Calculated properties

| Compound | Symmetry | Case | Theory | Remark | IP [eV] |
|---|---|---|---|---|---|
| Sb6S4Se2Te3 | - | neutral S antisite on the Se site (3-fold site) in a sheet, 30-atom cell | GGA-PBEsol | doubtful | 5.03 |
| ZnSiSb2 | I-42d | (110) surface, 6.4 Å film | r²SCAN | - | 4.96 |
| AgCuAl2Te4(100) slab | I-42m | 6.1 Å film | GGA-PBEsol | - | 5.07 |
| InNbO3 | R-3 | freestanding sheet, 4 layers | r²SCAN | - | 4.22 |
| MgBeSe2(110) slab | I-42d | 6.0 Å film | HSE | - | 6.51 |
| BaCaS2(11-20) slab | P63/mmc | 10.4 Å film | GGA-PBEsol | - | 3.86 |
| Mg2CdTe3(010) slab | Cc | 13.7 Å film | HSE | - | 6.22 |
| Mo2SSe2Te | Cm | freestanding sheet, 3 layers | DFT-LDA | doubtful | 4.65 |
| NaMg2AlS4(100) slab | I-42m | 15.0 Å film | WC | - | 5.73 |
| MgCdSeTe(11-20) slab | R3m | 8.8 Å film | r²SCAN | - | 5.91 |
| TlAsTe2 | R3m | (11-20) surface, 4.2 Å film | GGA-PBEsol | - | 4.73 |
| Al2GaPAs2(010) slab | Imm2 | 17.8 Å film | revTPSS | - | 5.31 |
| SrS2O6 | R3 | sheet, 1 layer | PBEsol+D3(BJ) | - | 8.03 |
| BaMg2S3(010) slab | Immm | 5.2 Å film | GAM | - | 5.35 |
| PtGeTe(010) slab | Pca21 | 6.3 Å film | HSE | - | 5.41 |
| ScSbO4 | P21/c | (001) surface, 7.9 Å film | r²SCAN | - | 7.03 |
| Cd3Zn2S5 | C2 | (100) surface, 17.9 Å film | r²SCAN | - | 6.28 |
| MgHg4Te5 | R3m | (010) surface, 9.2 Å film | AM05 | - | 5.13 |
| CdHgAsBr | Pmma | sheet, 1 layer | r²SCAN+D3(BJ) | - | 5.79 |
| CdZn3Te4(11-20) slab | R3m | 6.5 Å film | GGA-PBEsol | - | 5.23 |
| HgZn2S3 | Cmc21 | (110) surface, 7.6 Å film | r²SCAN+D4 | - | 6.25 |
| Ga6Se5S | - | neutral Se monovacancy (site 4 of 5) in a sheet, 36-atom cell | r²SCAN | - | 5.72 |
| Tl3ClBr2 | Immm | (100) surface, 11.5 Å film | GGA-PBEsol | - | 5.21 |
| AuInTe2 | Pccm | freestanding sheet, 4 layers | DFT-LDA | - | 5.34 |